DFT results

* FeGe2HfMn (space group I-4m2, No. 119): r²SCAN (remark: doubtful) Voigt–Reuss–Hill shear modulus 56.98 GPa, Young's modulus (Voigt–Reuss–Hill average) 149.3 GPa, elastic constant C11 172.9 GPa, elastic constant C12 134.1 GPa, elastic constant C13 87.27 GPa, elastic constant C33 216.3 GPa